Simulation summary

We ran r²SCAN+rVV10 on surface-hydroxylated m-HfO$_{2}$(001) having 7.6 bridging hydroxyls (OH) per nm² and then taking up 1.9 HF/nm² (1.05 nm² surface cell) (remark: from a provisional projection) and found that its mean ICOHP of the intact back bonds to Hf before the modification (surface O bonded to 1 H of the added atoms) is -6.67 eV and its mean ICOHP of the intact back bonds to Hf after the modification (surface O bonded to 1 H of the added atoms) is -4.26 eV.